formula  system  functional  remark  weight of the assigned motion in the band [%]
bare C-type (bixbyite) In2O3(111)  band of the In-O stretch of O bonded to Hf and three In (mixed with the In-O stretch of O bonded to Hf and two In; symmetric Hf-Cl stretch of Cl bonded to Hf; one mode per cell) at the reacting site after the step HfCl4 → HfCl3* + Cl*, 1.8 nm² per periodic cell  r2SCAN+rVV10  the product may have lower forms; less sure, as it couples to atoms that were held  46
hydrogen-terminated silicon (100)-(2×1) with one hydrogen atom at each end of every dimer  band of the skeletal bend at Si bonded to B and three Si (mixed with the torsion of BH2 bonded to B; motion of the slab's own bonds; one mode per cell) at the reacting site after the step Si-H* + B2H6 → Si-B2H5* + H2, 1.2 nm² per periodic cell  r2SCAN+rVV10  the product may have lower forms  27
SiO2(101) (α-cristobalite, 4.9 single silanols/nm²)  band of the bend of OH bonded to Hf and Si (mixed with the Si-O stretch of OH bonded to Si; bend of OH bonded to Si; the higher in wavenumber of 2 such; 2 modes per cell) at the reacting site before the step Hf-O-H* + SiH(NMe2)3 → Hf-O-SiH(NMe2)2* + HNMe2 (earlier: HfCl4 binds at O-H and loses Cl as HCl, then H2O replaces the grafted group's Cl with OH, releasing HCl (three times)), 1.6 nm² per periodic cell  r2SCAN+rVV10  -  36
hydroxylated α-Al2O3(0001) surface with 15.3 bridging OH groups per nm²  band of the Al-O stretch of OH bonded to two Al (one mode per cell) at the reacting site after the step O-H* + O-SiMe2(NMe2)* → (O)2SiMe2* + HNMe2 (earlier: SiMe2(NMe2)2 binds at O-H and loses NMe2 as HNMe2), 1.4 nm² per periodic cell  r2SCAN+rVV10  the product may have lower forms; less sure, as it couples to atoms that were held  79
bare Ir(111)  band of the scissor of CH2 bonded to C and Ir (one mode per cell) at the reacting site before the step ZnEt* → Zn* + Et* (earlier: ZnEt2 dissociates at its bond to Et), 1.0 nm² cell  r2SCAN+rVV10  noisy force constants  71
bare Ru(0001)  band of the in-plane vibration of H bonded to three Ru (mixed with the up-and-down vibration of H bonded to three Ru; the higher in wavenumber of 2 such; one mode per cell) at the reacting site before the step SiH3* → SiH2* + H* (earlier: SiH4 dissociates at its bond to H), 1.0 nm² cell  r2SCAN+rVV10  other bonds also changed, which the equation doesn't show  76
amorphous HfO2 surface with 6.7 OH groups per nm²  band of the antisymmetric Hf-O stretch of OH bonded to two Hf (mixed with the bend of OH bonded to two Hf; symmetric Hf-O stretch of OH bonded to two Hf; 2 modes per cell) at the reacting site after the step O-H* + O-HfCl3* → (O)2HfCl2* + HCl (earlier: HfCl4 binds at O-H and loses Cl as HCl), 1.2 nm² per periodic cell  r2SCAN+rVV10  one small patch, and a learned potential made the glass; the product may have lower forms; less sure, as it couples to atoms that were held  30
bare Cu(111)  band of the bend of CH bonded to two C (mixed with the bend of CH bonded to two C and Cu; bend of NH bonded to C and two Cu; the 2nd highest in wavenumber of 8 such; one mode per cell) at the reacting site after the step aniline → NHPh* + H* (aniline dissociates at a bond to H), 0.9 nm² cell  r2SCAN+rVV10  the product may have lower forms  43
hydroxylated MgO(111) at a bridging-OH coverage of 13.1 per nm²  band of the bend of OH bonded to three Mg (mixed with the bend of OH bonded to Hf and three Mg; the 3rd highest in wavenumber of 4 such; 3 modes per cell) at the reacting site after the step O-H* + Hf(NMe2)4 → O-Hf(NMe2)3* + HNMe2, 0.9 nm² per periodic cell  r2SCAN+rVV10  the product may have lower forms  65
clean Mo(110)  band of the wag of CH2 bonded to three Mo (one mode per cell) at the reacting site after the step Me* → CH2* + H* (earlier: Me is adsorbed alone), 1.1 nm² per periodic cell  r2SCAN+rVV10  the product may have lower forms  80